compound	symmetry	system	functional	E$_{vac}$ − E$_{CBM}$ [eV]
BiAs$_3$	R$\bar{3}$m	(0001) surface, 3.7 Å thick	HSE	4.18
BaIrPtO$_6$	P312	(11$\bar{2}$0) surface, 7.9 Å thick	GGA-PBEsol	5.43